{"compound": "Si dangling bond backed by two C and one N near the nitrided SiO2/4H-SiC(11-20) interface", "system": "0.6 Å into the 4H-SiC from interface 1, total charge 0, reaction: Si-H + H′2 → Si-H′ + HH′", "method": "RPBE", "remark": "one path at one site in one model; an end point may not be fully relaxed; the same calculation in HSE06 missed its lab check", "E_TS − E_IS [eV]": 1.95, "backward barrier [eV]": 1.65, "total-energy change from initial to final state [eV]": 0.30}
{"compound": "regular Si-O bond near the interface of SiO2 on Si(001)", "system": "0.7 Å into the amorphous SiO2 from interface 1, total charge 0, reaction: among the atoms of Si-O + H2O, a step that breaks O-H and forms Si-O and O-H", "method": "r²SCAN+rVV10", "remark": "one path at one site in one model; a more direct path may be much lower; the reactants have a lower arrangement; not checked against measurements", "E_TS − E_IS [eV]": 1.12}